Simulation summary

compound, space group, system, theory, surface energy [J m-2]
MgCd₂O₃ (112̄0) surface, "P3m1, #156", thickness t = 5.2 Å, PBE, 0.8